Computed values

Mn₄CrW (space group F-43m), neutral antisite manganese on the tungsten sublattice, 24-atom supercell, elemental reference states; GGA-PBEsol (remark: doubtful: the cells may differ in a second way, such as a distortion that only some of them made, so their differences needn't come from the stated change); E_f: 0.52 eV
PtPd3In4 (space group R-3m), neutral Pd-on-In antisite (next to 7 Pd and 1 Pt), 32-atom cell, from the pure elements; PET-MAD-S 1.6 (machine-learned potential); E_f: 0.13 eV
Hf₂ScBa₃O₉ (space group P-3m1), neutral nitrogen interstitial defect, 30-atom supercell, elemental reference states; r²SCAN (remark: doubtful: a missing or small moment may come from starting with too little spin, or none); E_f: 1.80 eV
ZnIrLa (space group Pnma), neutral zinc-site vacancy, 24-atom supercell, elemental reference states; HSE (remark: doubtful: it includes the strain energy of another functional's geometry); E_f: 1.59 eV